Computed values

Compound & Space group & Functional & r2SCAN electronic specific heat coefficient γ, including any spin-orbit correction [mJ/(mol K²)] & Anisotropic Eliashberg Tc (r2SCAN, with any spin-orbit correction) [K] & Electron-phonon coupling constant λ & r2SCAN-based isotropic Migdal–Eliashberg critical temperature corrected for spin-orbit interaction where applicable [K] & Electron–phonon coupling constant times mean square phonon energy (r2SCAN, including any spin–orbit correction) [meV²] & ω_log (r2SCAN, with any SOC correction) [meV] \\
\hline
Sc2AsTe & R-3m & Eliashberg theory (on r2SCAN's linear response, with PBEsol's spin-orbit correction) & 5.67 & 0.0 & 0.26 & 0.0 & 123 & 19.5 \\